formula	symmetry	system	method	result
Sr2AsBr	R-3m, rhombohedral	constrained to the Sr2AsCl lattice	SevenNet-l3i5 (machine-learned potential)	shear modulus (Hill average) 16.41 GPa; Young's modulus (Hill average) 43.04 GPa; elastic constant C11 58.02 GPa; elastic constant C12 26.23 GPa; elastic constant C13 29.61 GPa; elastic constant C33 55.56 GPa
Ru<sub>9</sub>Pt	P-6m2	-	PET-OMat-S (machine-learned potential)	shear modulus (Hill average) 153.7 GPa; Young's modulus (Hill average) 391.4 GPa; elastic constant C11 514.5 GPa; elastic constant C12 177.8 GPa; elastic constant C13 162.9 GPa; elastic constant C33 559.4 GPa
Mg2NbN3	C2/c	-	PBEsol	shear modulus (Hill average) 70.72 GPa; Young's modulus (Hill average) 183.6 GPa; Poisson's ratio (Hill average) 0.298; longitudinal speed of sound in a polycrystal 7.676 km/s; transverse speed of sound in a polycrystal 4.120 km/s
ScTaFeGe<sub>2</sub>	C2/m	on the lattice of ScZrFeGe2	MACE-MPA-0 (machine-learned potential)	shear modulus (Hill average) 46.98 GPa; Young's modulus (Hill average) 120.6 GPa; Poisson's ratio (Hill average) 0.284; longitudinal speed of sound in a polycrystal 4.335 km/s; transverse speed of sound in a polycrystal 2.381 km/s; elastic Debye temperature 306.6 K
Au<sub>3</sub>Ag<sub>7</sub>	C2/m	-	EAM (force field)	shear modulus (Hill average) 34.19 GPa; Young's modulus (Hill average) 93.45 GPa; Poisson's ratio (Hill average) 0.366; longitudinal speed of sound in a polycrystal 3.493 km/s; transverse speed of sound in a polycrystal 1.604 km/s; elastic Debye temperature 210.0 K
RbVN<sub>2</sub>	Fd-3m	-	PBEsol	shear modulus (Hill average) 37.15 GPa; Young's modulus (Hill average) 100.3 GPa; elastic constant C11 141.3 GPa; elastic constant C12 96.13 GPa; elastic constant C44 51.86 GPa
Zn5SeTe4	I-4	-	Stillinger-Weber (force field)	shear modulus (Hill average) 24.60 GPa; Young's modulus (Hill average) 65.16 GPa; elastic constant C11 92.36 GPa; elastic constant C12 46.55 GPa; elastic constant C13 48.12 GPa; elastic constant C33 86.32 GPa
Cd<sub>3</sub>HgS<sub>2</sub>Te<sub>2</sub>	Pmm2	-	PBEsol	shear modulus (Hill average) 14.50 GPa; Young's modulus (Hill average) 39.67 GPa; Poisson's ratio (Hill average) 0.368; longitudinal speed of sound in a polycrystal 3.384 km/s; transverse speed of sound in a polycrystal 1.546 km/s; elastic Debye temperature 168.2 K
MgFePdPt	Pmma	Pmma order with 75% unlike pairs	PET-OMat-S (machine-learned potential)	shear modulus (Hill average) 55.03 GPa; Young's modulus (Hill average) 145.9 GPa; highest zone-centre vibration of the computed cell 354.9 cm⁻¹; energy relative to the Pmmm order -3.945 meV/atom; Poisson's ratio (Hill average) 0.326; longitudinal speed of sound in a polycrystal 4.493 km/s
VNi2Ge	P21/m	-	SevenNet-l3i5 (machine-learned potential)	shear modulus (Hill average) 24.33 GPa; Young's modulus (Hill average) 69.48 GPa; Poisson's ratio (Hill average) 0.428; longitudinal speed of sound in a polycrystal 4.872 km/s; transverse speed of sound in a polycrystal 1.729 km/s; elastic Debye temperature 253.4 K
RbCuF<sub>6</sub>	R-3	-	PBEsol	shear modulus (Hill average) 4.69 GPa; Young's modulus (Hill average) 12.67 GPa; elastic constant C11 21.83 GPa; elastic constant C12 9.59 GPa; elastic constant C13 7.28 GPa; elastic constant C33 37.24 GPa
Mg<sub>3</sub>NbAu<sub>4</sub>	P4/mmm	-	MACE-MPA-0 (machine-learned potential)	shear modulus (Hill average) 31.31 GPa; Young's modulus (Hill average) 84.38 GPa; elastic constant C11 108.0 GPa; elastic constant C12 79.88 GPa; elastic constant C13 86.48 GPa; elastic constant C33 109.1 GPa
NaHgF3	R3c	-	PET-MAD-S 1.6 (machine-learned potential)	shear modulus (Hill average) 13.23 GPa; Young's modulus (Hill average) 35.89 GPa; elastic constant C11 75.62 GPa; elastic constant C12 48.50 GPa; elastic constant C13 32.31 GPa; elastic constant C33 38.24 GPa
Mg<sub>2</sub>Pb<sub>2</sub>P<sub>3</sub>As	C2	on the lattice of Mg2Sn2P3As	PET-MAD-S 1.6 (machine-learned potential)	shear modulus (Hill average) 21.38 GPa; Young's modulus (Hill average) 57.80 GPa; Poisson's ratio (Hill average) 0.352; longitudinal speed of sound in a polycrystal 4.295 km/s; transverse speed of sound in a polycrystal 2.053 km/s; elastic Debye temperature 232.6 K
CsMg3ZnSbAs2	Pmm2	-	PET-OMat-S (machine-learned potential)	shear modulus (Hill average) 12.96 GPa; Young's modulus (Hill average) 33.07 GPa; Poisson's ratio (Hill average) 0.276; longitudinal speed of sound in a polycrystal 3.259 km/s; transverse speed of sound in a polycrystal 1.814 km/s; elastic Debye temperature 196.7 K
MgCdScN	R3m	-	PET-OMAD-S (machine-learned potential)	shear modulus (Hill average) 26.00 GPa; Young's modulus (Hill average) 69.21 GPa; highest zone-centre vibration of the computed cell 534.1 cm⁻¹; energy relative to the P2/m order -154.9 meV/atom; Poisson's ratio (Hill average) 0.331; longitudinal speed of sound in a polycrystal 4.629 km/s
Ti<sub>3</sub>TaSn<sub>2</sub>	P-3m1	-	PET-OMAD-S (machine-learned potential)	shear modulus (Hill average) 50.76 GPa; Young's modulus (Hill average) 134.9 GPa; elastic constant C11 215.5 GPa; elastic constant C12 116.1 GPa; elastic constant C13 67.38 GPa; elastic constant C33 253.5 GPa
B<sub>2</sub>Al<sub>10</sub>AsP<sub>7</sub>Sb<sub>4</sub>	Cm	-	SevenNet-0 (machine-learned potential)	shear modulus (Hill average) 21.37 GPa; Young's modulus (Hill average) 57.85 GPa; Poisson's ratio (Hill average) 0.353; longitudinal speed of sound in a polycrystal 5.358 km/s; transverse speed of sound in a polycrystal 2.550 km/s; elastic Debye temperature 302.4 K
Co<sub>2</sub>Cu	P2/m	-	EAM (force field)	shear modulus (Hill average) 62.04 GPa; Young's modulus (Hill average) 165.0 GPa; Poisson's ratio (Hill average) 0.330; longitudinal speed of sound in a polycrystal 5.250 km/s; transverse speed of sound in a polycrystal 2.647 km/s; elastic Debye temperature 393.3 K
NbAs<sub>2</sub> (niobium diarsenide)	C2/m	started as C2	PBEsol	shear modulus (Hill average) 97.79 GPa; Young's modulus (Hill average) 237.8 GPa; energy relative to the C2/m structure 0.00 meV/atom; Poisson's ratio (Hill average) 0.216; longitudinal speed of sound in a polycrystal 5.963 km/s; transverse speed of sound in a polycrystal 3.588 km/s
Pt<sub>3</sub>Ag<sub>5</sub>	R-3m	-	PBEsol	shear modulus (Hill average) 51.63 GPa; Young's modulus (Hill average) 141.1 GPa; elastic constant C11 279.7 GPa; elastic constant C12 142.4 GPa; elastic constant C13 120.8 GPa; elastic constant C33 262.1 GPa
YTi<sub>2</sub>N<sub>3</sub>	I4/mmm	-	PET-OMAD-S (machine-learned potential)	shear modulus (Hill average) 149.4 GPa; Young's modulus (Hill average) 362.6 GPa; elastic constant C11 401.3 GPa; elastic constant C12 156.6 GPa; elastic constant C13 81.52 GPa; elastic constant C33 456.3 GPa
Ti<sub>4</sub>HfSiN<sub>2</sub>	P-6m2	-	PET-OMat-S (machine-learned potential)	shear modulus (Hill average) 60.73 GPa; Young's modulus (Hill average) 160.6 GPa; elastic constant C11 241.3 GPa; elastic constant C12 121.2 GPa; elastic constant C13 88.94 GPa; elastic constant C33 274.2 GPa
OsGaO<sub>4</sub>	P2<sub>1</sub>/c	-	MACE-MPA-0 (machine-learned potential)	shear modulus (Hill average) 75.15 GPa; Young's modulus (Hill average) 196.9 GPa; Poisson's ratio (Hill average) 0.310; longitudinal speed of sound in a polycrystal 5.719 km/s; transverse speed of sound in a polycrystal 3.002 km/s; elastic Debye temperature 452.9 K